Calculated properties

Task: estimate the r2SCAN meta-GGA result for a substitutional barium impurity at the lanthanum site (BaLa) (8-fold site) in lanthanum copper oxide (La4CuO7) [C2/m, monoclinic] (substitution level 1/12).
Answer: a 13.59 Å, unit-cell parameter b 4.025 Å, lattice constant c 9.312 Å, average distance from the dopant site to its 8 nearest neighbors 2.748 Å and atomic volume change ΔΩ/Ω_0 1.930 %

Task: estimate the MS2 result for a neutral Ca vacancy in Ca2RhPd3Ge4 [P-4m2] (40-atom cell).
Answer: density of states N(E) averaged over approximately E_F ± 0.4 eV 0.441 states/eV per atom

Q: What does r2SCAN meta-GGA give for a sheet of Fe2Ga2S5 [P63/mmc] (1 layer) (remark: not the ground state)?
A: The work function φ is 4.16 eV.

Task: estimate the HSE06 hybrid DFT result for the (100) surface of Ta2Ru5As [Pbam] (13.5 Å film).
Answer: density of states N(E) averaged over approximately E_F ± 0.2 eV 0.340 states/eV per atom